hydroxylated α-cristobalite SiO₂(101) (single silanols, 4.9 OH/nm²), Ni atom (in H3N2Ni; bonded to 2 N, and to 2 O of the surface) of the adsorbed product of the step O-Ni(acac)* + N2H4 → O-Ni(NHNH2)* + Hacac (earlier: Ni(acac)2 binds at O-H and loses acac as Hacac), adsorption density 0.61 nm⁻² | PBEsol ΔSCF on r2SCAN+rVV10 geometries (remark: not checked against measurements; the product may have lower forms; less sure, as electrons probably drifted into a level that the hole pulls down; less sure for a transition metal in a compound) | core-level Ni 2p3/2 binding-energy shift (relative to Ni bonded to 4 O in gaseous Ni(acac)2) 0.41 eV